Task: estimate the optB88-vdW//rev-vdW-DF2 result for the reaction Ru(CH2CHCH2)2(cod)* → Ru(CH2CHCH2)(CH2CHCH)(cod)* + H* on Ru(0001) precovered with 7.5 O per nm² (1.59 nm² cell, cod: 1,5-cyclooctadiene) (remark: the same calculation in rev-vdW-DF2 missed its lab check on clean surfaces' barriers).
Answer: activation barrier relative to the adsorbed reactant 0.69 eV and change in transition-state energy from the clean surface, with both energies relative to the gas 0.23 eV

Task: estimate the RPBE//rev-vdW-DF2 result for the reaction CH3NH2* → CH3NH* + H* on Al/Ru-terminated RuAl(110).
Answer: activation barrier relative to the adsorbed reactant 1.32 eV and apparent activation energy relative to the gas-phase reactant 0.69 eV

Task: estimate the rev-vdW-DF2 result for the reaction Cu(acac)2* → Cu(acac)* + acac* on Al-terminated θ-CuAl2(001) precovered with 2.7 C2H5 per nm² (1.83 nm² cell, acac: acetylacetonate) (remark: this method missed its lab check on clean surfaces' barriers; the surface itself rearranges; it may split as it lands; the saddle has no imaginary mode on a rigid slab; an earlier saddle may be higher).
Answer: activation barrier relative to the adsorbed reactant 0.51 eV

Task: estimate the rev-vdW-DF2 result for the reaction Ni(tmeda)Cl2* → NiCl2* + tmeda* on Ni/Si-terminated NiSi(010) (axes b < a < c) (tmeda: tetramethylethylenediamine) (remark: this method missed its lab check; the surface itself rearranges; it probably has a faster way to split; further bonds break past the saddle).
Answer: activation barrier relative to the adsorbed reactant 0.95 eV and apparent activation energy relative to the gas-phase reactant -2.02 eV

Task: estimate the RPBE//rev-vdW-DF2 result for the bond scission of adsorbed BH3 that gives BH2* and H* on platinum (111) (remark: the saddle is mainly another motion than the bond's breaking; further bonds break past the saddle).
Answer: activation barrier relative to the adsorbed reactant 0.00 eV and apparent activation energy relative to the gas-phase reactant -1.69 eV

Task: estimate the optB88-vdW//rev-vdW-DF2 result for the reaction Co(iPr-amd)2* → Co(iPr-amd)* + iPr-amd* on Si-terminated CoSi2(111) precovered with 6.1 Co per nm² (1.49 nm² cell, iPr-amd: N,N'-diisopropylacetamidinate) (remark: the same calculation in rev-vdW-DF2 missed its lab check on clean surfaces' barriers; the program warned about an electronic state; DFT didn't follow the whole path).
Answer: activation barrier relative to the adsorbed reactant 0.50 eV

Q: What does rev-vdW-DF2 give for Mo(acac)3* → Mo(acac)2* + acac* on Si-precovered Mo(110) (11.4 Si/nm²) (1.75 nm² cell, acac: acetylacetonate) (remark: this method missed its lab check on clean surfaces' barriers; the barrier may be far too high, as the path may not begin at the reactant's lowest pose; the path may rise further; only an estimate, as no saddle converged)?
A: The activation barrier relative to the adsorbed reactant is 1.23 eV and the apparent activation energy relative to the gas-phase reactant is -0.43 eV.

Task: estimate the optB88-vdW//rev-vdW-DF2 result for the surface reaction PH(ads) → H(ads) + P(ads) on Cu(111) (remark: the same calculation in rev-vdW-DF2 missed its lab check).
Answer: activation barrier relative to the adsorbed reactant 0.45 eV